triclinic BiPdSb [P-1], (001) face, t_film = 6.3 Å / AM05 / work function φ: 3.76 eV
CuSi2N3 [Cmc21] / PET-MAD-S 1.6 (machine-learned potential) / average volume per atom: 10.4 Å^3/atom
Hf2Pt2SSe7, two-dimensional crystal / PW91 (remark: doubtful) / E_vac − E_VBM: 5.49 eV
AcN [P63mc], Si substituting for N, 16.7% Si / optB88-vdW (remark: doubtful: a missing or small moment may come from starting with too little spin, or none) / N(E) within ~0.4 eV of E_F: 0.667 states/eV per atom